At the r²SCAN+rVV10 level, Sr2Ge2Bi (P4/mbm) shows a N(EF) with SOC of 0.24 per eV per atom.